Calculated properties

DD-PBE0 on HSE06 geometries gives a substitutional Zn impurity at the Y site in cubic Y2O3 in Ia-3 (charge +1, spin 1, on the Y site with 6 O at a mean 2.28 Å, about C2 symmetry, nucleus: Y with 6 O at 2.21 to 2.34 Å, 2.34 Å from the atom with the most spin, mean of 2 alike) (remark: a lower, rearranged state exists; the isotropic part lacks core polarization) an isotropic ⁸⁹Y hyperfine coupling a of 2.99 MHz and an axial ⁸⁹Y hyperfine coupling b (A∥ = a + 2b) of -0.06 MHz.

DD-PBE0 on HSE06 geometries gives a substitutional Zr impurity at the Hf site next to a substitutional Y impurity at the Hf site in monoclinic HfO2 (charge +1, spin 1, about C1 symmetry, nucleus: Y with 7 O at 2.16 to 2.37 Å, part of the defect, 2.37 Å from the atom with the most spin) (remark: the isotropic part lacks core polarization) an isotropic ⁸⁹Y hyperfine coupling a of 2.20 MHz and an axial ⁸⁹Y hyperfine coupling b (A∥ = a + 2b) of 0.21 MHz.

PBEsol on HSE06 geometries predicts that a substitutional Y impurity at the Hf site next to a substitutional F impurity at the O site in ordered Hf0.5Zr0.5O2 in Pc (polar orthorhombic phase, Hf and Zr in alternate (001) planes, charge -1, spin 1/2, on the O site with 1 Hf and 2 Zr at a mean 2.11 Å, about C1 symmetry, nucleus: Y with 7 O at 2.15 to 3.00 Å and 1 F at 2.32 Å, part of the defect, 3.9 Å from the atom with the most spin) (remark: hardly checked against measurements for such a metal; this charge is never the stable one; the isotropic part lacks core polarization) has an isotropic ⁸⁹Y hyperfine coupling a of 0.03 MHz and an axial ⁸⁹Y hyperfine coupling b (A∥ = a + 2b) of -0.07 MHz.

r2SCAN on HSE06 geometries predicts that a H interstitial defect next to a substitutional Y impurity at the La site in hexagonal La2O3 in P-3m1 (charge 0, spin 1/2, about Cs symmetry, nucleus: Y with 7 O at 2.24 to 2.74 Å, part of the defect, 4.8 Å from the atom with the most spin) (remark: this charge is never the stable one; the isotropic part lacks core polarization) has an isotropic ⁸⁹Y hyperfine coupling a of -3.87 MHz and an axial ⁸⁹Y hyperfine coupling b (A∥ = a + 2b) of -0.45 MHz.

PBEsol on HSE06 geometries gives a substitutional Y impurity at the Hf site next to a substitutional Al impurity at the Si site in hafnon (HfSiO4) (charge -1, spin 1/2, about Cs symmetry, nucleus: Y with 8 O at 2.17 to 2.40 Å, part of the defect, 2.28 Å from the atom with the most spin) (remark: the isotropic part lacks core polarization) an isotropic ⁸⁹Y hyperfine coupling a of 3.33 MHz and an axial ⁸⁹Y hyperfine coupling b (A∥ = a + 2b) of 0.10 MHz.